Formula	Symmetry	Functional	Effective mass of electrons [m0]
SrIrO6I	P312, #149	PBEsol+U	1.28
Na2ZnSiSe4	I-42m	DFT (r2SCAN)	0.41